{"formula": "KCu2IBrCl", "sg": "P21/m", "xc": "r²SCAN+rVV10", "magnitude of the Cl quadrupole coupling constant [MHz]": 16.5, "highest ν_NQR(Cl) [MHz]": 9.06}